Calculated properties

Q: What does MACE-MPA-0 (machine-learned potential) give for NiAgSe$_3$ (space group C2/m) (remark: without LO-TO splitting)?
A: The highest optical phonon frequency at Γ is 204 cm-1.

Task: estimate the DFT (PBEsol) result for Ta$_2$Pd (space group P4/nmm) (remark: without LO-TO splitting).
Answer: highest optical phonon frequency at Γ 191 cm-1

Task: estimate the DFT (PBEsol) result for CuGa2AsSe2 (space group Cmc21) (remark: without LO-TO splitting).
Answer: highest optical phonon frequency at Γ 273 cm-1

Task: estimate the DFT (PBEsol) result for ZrCoSi$_3$ (space group Cmmm) (remark: without LO-TO splitting).
Answer: highest optical phonon frequency at Γ 518 cm-1